First-principles data

Crystal  Symmetry  Method  Real dielectric function ε1(633 nm)  ε″(633 nm)
hexagonal HfZr2Zn6  P6/mmm  DFT-r2SCAN  -0.42  15
hexagonal PdCu3Ga3  P6_3/m  DFT-r2SCAN  -2.8  18
SrCaSb2As2  Pm  r2SCAN+rVV10  -7.6  14
trigonal SrCaZn2In2  P-3m1  DFT-r2SCAN  -9.0  22